Calculated properties

According to PET-OMat-S (machine-learned potential), Fe<sub>2</sub>Co<sub>7</sub>Pd (P3m1) has an enthalpy of formation of 0.1 eV per atom.